First-principles data

acetylacetone (enol) adsorbed on fluorinated monoclinic ZrO2(-111), with 18.0 F per nm², coverage 0.75 per nm², intact | rev-vdW-DF2//r2SCAN+rVV10 (remark: not checked against measurements; the surface is metastable, as it has a lower form; a bond of the surface opens) | adsorbate binding energy Eb (more negative = stronger binding) -1.15 eV